First-principles data

[DFT (r2SCAN)] CaNi2Pd2Al6 in Amm2: mean atomic volume = 15.7 Å^3/atom
[rev-vdW-DF2] BiIn2TiTe6 in Cm, No. 8: mean atomic volume = 31.2 Å^3/atom
[SG4] Cd5Mg3S7Te in Cm, No. 8: mean atomic volume = 24.9 Å^3/atom
[hybrid DFT (HSE06)] Pd8Sn2Bi in C2/m, No. 12, [100] axis strained uniaxially by +1.6%: mean atomic volume = 17.0 Å^3/atom
[hybrid DFT (HSE06)] MgSc2HfO6 in R3: mean atomic volume = 11.6 Å^3/atom
[SevenNet-l3i5+D3(BJ) (machine-learned potential)] ZrS2O6 in P-3m1, No. 164: mean atomic volume = 15.7 Å^3/atom
[DFT (PBEsol)] Mn5Ga2Ge in I-4m2, No. 119, biaxial ε_∥ = -2%, (001) plane (remark: not the ground state): mean atomic volume = 12.0 Å^3/atom
[MS-B86bl] MgGeP2 in I-42d, No. 122: mean atomic volume = 22.4 Å^3/atom
[PET-OMat-S (machine-learned potential)] MnFe3Te4 in P-42m, No. 111: mean atomic volume = 23.2 Å^3/atom
[r2SCAN+D3(BJ)] C12H24N2Se2 in P-1, No. 2: mean atomic volume = 9.1 Å^3/atom
[BLYP] NbCoCu4 in F-43m: mean atomic volume = 13.4 Å^3/atom
[HSEsol] Cd2CoPtN in P4/mmm, No. 123: mean atomic volume = 14.6 Å^3/atom